Computed values

Task: estimate the r2SCAN+rVV10 result for one NO molecule on H-terminated porous monolayer h-BN (free-standing, ten-atom two-fused-ring pore, 8 rim atoms with one H each) (the relaxed defect's two sides differ, and one is called the upper, at the transition state for passing through).
Answer: largest harmonic wavenumber from the guest-only partial Hessian (sheet frozen) 1948 cm^-1, harmonic frequency of the adsorbate's 2nd highest mode (frozen substrate) 139 cm^-1 and 3rd highest harmonic vibrational frequency of the guest (sheet fixed) 104 cm^-1